Calculated properties

unsupported (001) nanosheet comprising 2 cationic layers of t-HfO$_{2}$ (P42/nmc), indexed using lattice constants 3.6 × 3.6 × 5.2 Å, uncoated, symmetry-restricted variable-cell relaxation in plane, as-cut area basis | one-shot HSE06 on r2SCAN+rVV10 orbitals and geometries (remark: not checked against measurements; keeps its phase only while its symmetry is held) | γ$_{surf}$ (mean of both faces): 0.6 J m-2 | ΔE vs. bulk monoclinic (P21/c): 626.6 meV per cation
unsupported (101) nanosheet comprising 5 cationic layers of t-ZrO$_{2}$ (P42/nmc), Miller indices referred to a 3.6 × 3.6 × 5.2 Å cell, 6 H$_{2}$O adsorbed per 45 Å² surface cell on each side | one-shot HSE06 on r2SCAN+rVV10 orbitals and geometries (remark: the same calculation in r2SCAN+rVV10 missed its lab check) | γ$_{surf}$ (mean of both faces, relative to the crystal and free H2O at 0 K): -0.6 J m-2 | binding energy per adsorbed H$_{2}$O relative to the pristine film (negative for favorable binding): -0.825 eV
substrate-free Hf$_{0.5}$Zr$_{0.5}$O$_{2}$ film with a thickness of 7 cation layers, cut parallel to the (110) plane of the polar Pca21 crystal, polarization along the c axis, alternating Hf/Zr layers, bare surfaces | r2SCAN+rVV10 (remark: not checked against measurements) | γ$_{surf}$ (mean of both faces): 2.1 J m-2 | ΔE vs. bulk monoclinic (P21/c): 715.2 meV per cation | energy of the parent bulk crystal relative to the bulk monoclinic (P21/c) phase: 39.3 meV per cation | absolute vacuum-level difference between the two surfaces: 0.15 eV